First-principles data

Compound & Case & Theory & Remark & ⁶⁹Ga isotropic hyperfine coupling [MHz] & ⁶⁹Ga anisotropic hyperfine parameter b (A∥ = a + 2b) [MHz] \\
\hline
GaN & Pt dopant on a Ga site, charge 0, spin 3/2, about C3v symmetry, nucleus: Ga with 4 N at 1.94 to 1.96 Å, 5.21 Å from the atom with the most spin & PBEsol on HSE06 geometries & the isotropic part lacks core polarization & 4.52 & 0.34 \\